Within TASK, SiF4 in C2/c is found to have a calculated Eg of 11.79 eV.
Within HISS, the calcium ruthenium lead oxide CaRuPb2O6 in R3 (ordering with R3 symmetry, 71% of pairs unlike) (remark: doubtful) is found to have a calculated Eg of 0.28 eV.
Within HISS, intermetallic Ti2NiLi5 in I4/mmm is found to have a calculated Eg of 0.00 eV.
Within rev-vdW-DF2+SOC, the cobalt nickel chloride CoNiCl6 in P-31m (+3% uniaxial deformation along [0001]) is found to have a calculated Eg of 0.00 eV.
the nickel lead bromide NiPbBr6 in R-3 was studied in revPBE0, where its calculated Eg equals 1.30 eV.
intermetallic Nb2Rh2In in I4/mmm was studied in HSE12s (remark: doubtful: it relaxed to a cell whose proportions differ from the given one's by over 8%), where its calculated Eg equals 0.00 eV.
CsCaSbCl6 in P312 was studied in DD-r2SCANH, where its calculated Eg equals 5.98 eV.
Within DFT (r2SCAN), tungsten bronze K2LaNb5O15 (ε_biax = -3.6% in the (001) plane) is found to have a calculated Eg of 2.38 eV.
Within HSE12, the copper silicide Cu4Si in I4/m (+0.5% uniaxial deformation along [110]) is found to have a calculated Eg of 0.00 eV.
Within DD-r2SCANH, CaLa2SiO6 in R-3 is found to have a calculated Eg of 6.98 eV.
intermetallic Co4Cu in I4/m was studied in MVS, where its calculated Eg equals 0.00 eV.
Within rVV10, C18H12Br4 in P-1 (+2.4% biaxial strain in the (001) plane) is found to have a calculated Eg of 1.29 eV.
Within hybrid DFT (HSE06), molybdenum triselenide in P21/c is found to have a calculated Eg of 0.00 eV.
Within DFT (r2SCAN), WC in I41/amd (on the lattice of WB) is found to have a calculated Eg of 0.00 eV. As measured, unstrained WC (P-6m2) has a band gap of 0 eV (a metal, no gap).
ordered K1.75Li1.25SbO4 in P2 was studied in r2SCANh, where its calculated Eg equals 3.79 eV.
Within DFT-PBEsol, SrPd2Si2 in P4/nmm is found to have a calculated Eg of 0.00 eV.